First-principles data

CsPbPuCl6 in P1 was studied in r²SCAN+rVV10, where its ΔHf equals -2.10 eV/atom.
Zn3In2O6 in R3m was studied in r²SCAN, where its ΔHf equals -1.65 eV/atom.
Cr2CoIr in I4/mmm was studied in r²SCAN, where its ΔHf equals -0.02 eV/atom.
HP-KB3O5 in C2/c was studied in r²SCAN, where its ΔHf equals -2.58 eV/atom. Experiment gives K2B6O10 (phase not stated) a formation enthalpy of -1107.4 kcal/mol (polycrystal, 298 K, solution calorimetry).
C6H3N5 in P21/c was studied in r²SCAN+rVV10, where its ΔHf equals 0.25 eV/atom.
Within r²SCAN, Ta3WMn4 in Pmmm is found to have a ΔHf of -0.03 eV/atom.
YTh3O8 in C2/m was studied in r²SCAN, where its ΔHf equals -3.88 eV/atom.
Cu6Ge5 in C2/c was studied in r²SCAN, where its ΔHf equals 0.11 eV/atom.